Simulation summary

compound	symmetry	functional	remark	ΔHf [eV atom⁻¹]
CuInBi	P63mc	r²SCAN	-	0.11
La2MnSn	R3m	r²SCAN	not the ground state	-0.32